crystal & space group & system & functional & calculated bandgap energy [eV] & expt. \\
\hline
NiAs-type NiSe (10-10) surface & - & thickness t = 6.3 Å & PW91 & 0.0 & - \\
HfTiO4 (100) surface & I-4m2 & thickness t = 5.8 Å & PBE & 2.6 & HfTiO4 (orthorhombic, Pbcn): optical gap = 3.42 eV (film, annealed, indirect allowed transition, XPS Hf:Ti 0.38:0.62, optical absorption) \\
Mg2Zn2CdO5 & Cm & - & PBE+D3(BJ) & 1.2 & - \\
VGaSb (0001) surface & P3112 & thickness t = 9.3 Å & PBEsol & 0.0 & - \\
NbSiAs & - & (100) film, about 10 Å thick & LDA & 0.0 & - \\
alpha-BeO (10-10) surface & - & thickness t = 4.7 Å & HSE06@PBE & 7.1 & bulk BeO (wurtzite, P63mc): band gap = 10.59 eV \\
BaHCl & - & (100) film, about 9 Å thick, with Sr for the outermost Ba & PBE0@PBE & 5.9 & - \\
B1 LiH (110) surface & - & thickness t = 14.1 Å & PBEsol & 2.8 & - \\